Q: What does HSE06 give for F on O's site next to interstitial F in monoclinic ZrO2 (P21/c) (charge +1, spin 1/2, on the O site with 3 Zr at a mean 2.09 Å, about C1 symmetry, nucleus: F with 3 Zr at 2.23 to 2.25 Å, 1 F at 2.24 Å and 3 O at 2.44 to 2.54 Å, part of the defect, 3.53 Å from the atom with the most spin) (remark: in a test radical the isotropic part was over 25% off the all-electron value)?
A: The principal ¹⁹F hyperfine value (smallest in size) is 1.82 MHz, the principal ¹⁹F hyperfine value (middle in size) is -2.16 MHz, the principal ¹⁹F hyperfine value (largest in size) is -5.88 MHz and the core-polarization part of the isotropic ¹⁹F hyperfine coupling is -1.07 MHz.